First-principles data

Compound	Space group	System	Functional	Remark	Result
sapphire (alumina)	-	Tc substitutional on Al, net spin 1 μB at charge +3 and 2 μB at charge +2	HSE06 + one-dimensional multiphonon theory	the repulsion is overstated; depends on where the coupling is taken; such values missed their lab check badly, and real capture can be far faster	direct multiphonon capture cross-section at 300 K (hole capture at charge +2) 6.9e-24 cm²; direct multiphonon capture cross-section at 450 K (hole capture at charge +2) 6.5e-23 cm²; direct multiphonon capture coefficient at 300 K (hole capture at charge +2) 5.5e-17 cm³/s; activation energy of the capture cross-section near 300 K (hole capture at charge +2) 0.15 eV
bare (111)B face of GaAs reconstructed with 2×2 periodicity	-	reaction Sb(CH3)3(g) → Sb(CH3)2* + CH3* (dissociative adsorption) at two atoms of one trimer (bare As and bare As), 1.66 nm² cell	transition-state theory on rev-vdW-DF2//r²SCAN+rVV10	r2SCAN+rVV10 missed its lab check on barriers; a lower path may exist	log10 of the rate of crossing the barrier in s⁻¹ (from the gas at 1 Torr, per free site, 400 °C) -11.7; log10 of the rate of crossing the barrier in s⁻¹ (from the gas at 1 Torr, per free site, 550 °C) -9.0; log10 of the rate of crossing the barrier in s⁻¹ (from the gas at 1 Torr, per free site, 700 °C) -7.2; log10 of the rate constant of crossing the barrier in s⁻¹ (from the adsorbed state, 400 °C) -3.2; log10 of the rate constant of crossing the barrier in s⁻¹ (from the adsorbed state, 550 °C) 0.0; log10 of the rate constant of crossing the barrier in s⁻¹ (from the adsorbed state, 700 °C) 2.1
a-SiO<sub>2</sub> with 4.1 surface OH sites per nm²	-	band of the antisymmetric Si-O stretch of O bonded to two Si (mixed with the O-C stretch of CH3 bonded to O; one mode per cell) at the reacting site after the step O-H* + Si(nPr)(OMe)3 → O-Si(OMe)3* + C3H8, 1.5 nm² cell	r²SCAN+rVV10	such values missed their lab check in r2SCAN+rVV10; one small patch, and a learned potential made the glass; the product may have lower forms	harmonic wavenumber 1136 cm-1; harmonic wavenumber with D in place of H 1151 cm-1
tetragonal Ru<sub>2</sub>Al<sub>3</sub>	No. 139	In diffusion by exchange with a vacancy, on Ru's site, paired with a vacancy of Ru	RPBE on r²SCAN geometries	not checked against measurements; an upper bound; activation energies built on it missed their lab check	migration barrier (within the (001) plane) 3.08 eV; upper bound on the migration barrier (in all three dimensions) 5.95 eV; top of the highest hop in which the guest moves (above the lowest guest-vacancy pair) 2.09 eV
rutile tin dioxide	No. 136	Ni substitutional on Sn, charge -2, spin 1, about D2h symmetry, nucleus: Sn with 6 O at 2.01 to 2.09 Å, 3.68 Å from the atom with the most spin, mean of 4 alike	DD-PBE0 on HSE06 geometries	the isotropic part lacks core polarization	isotropic ¹¹⁹Sn hyperfine coupling a -38.1 MHz; axial ¹¹⁹Sn hyperfine coupling b (A∥ = a + 2b) -1.52 MHz
bare (0001)-oriented Ru	-	band of the symmetric C-H stretch of CH3 bonded to C (2 modes per cell) at the reacting site after the step ZnEt* → Zn* + Et* (earlier: ZnEt2 dissociates at its bond to Et), 1.0 nm² cell	r²SCAN+rVV10	such values missed their lab check in r2SCAN+rVV10; the product may have lower forms	harmonic wavenumber (intensity-weighted mean) 2985 cm-1; anharmonic wavenumber (Morse estimate) 2849 cm-1; harmonic wavenumber with D in place of H 2145 cm-1
monoclinic hafnium oxide	-	Sn substitutional on Hf complexed with a Lu substitutional on Hf, charge 0, spin 1/2, about C1 symmetry, nucleus: O with 3 Hf at 2.15 to 2.21 Å and 1 O at 2.24 Å, with the most spin	DFT-HSE06	-	isotropic ¹⁷O hyperfine coupling a -57.4 MHz; axial ¹⁷O hyperfine coupling b (A∥ = a + 2b) -91.8 MHz; quadrupole coupling eQVzz/h of ¹⁷O -9.46 MHz; field-gradient asymmetry η 0.13; net spin on the atom (in its Voronoi cell) 0.572 electrons; net s spin on the atom (in its PAW sphere) 0.011 electrons
diffusion of In along the Σ3 (112) symmetric tilt grain boundary with a [1-10] tilt axis in bcc Mo	-	-	DFT-PBEsol	the same calculation in r2SCAN missed its lab check	energy of the substitutional In above the most stable state of In there 0.00 eV; energy of the pair of substitutional In and a vacancy on Mo sites above the most stable state of In there 2.15 eV